First-principles data

GaBNP in No. 187 by rVV10 -> calculated lowest direct band-gap energy E_dir 0.880 eV